Crystal, System, Method, Remark, Nearest-neighbor Hg–N distance (4 N atoms) [angstrom], Hg–N stretching force constant for the 4 nearest N neighbors [eV/Å²]
wurtzite GaN, "Hg replacing Ga (Hg_Ga), in the q = -1 charge state", PBEsol, "from a small supercell, whose images affect the defect strongly", 2.21, 6.2